First-principles data

compound, space group, method, ΔEf [eV/atom]
LiMgP, R-3m, PBEsol+D3(BJ), -0.8
CsHgBrI2, P2_1/m, r²SCAN, -1.2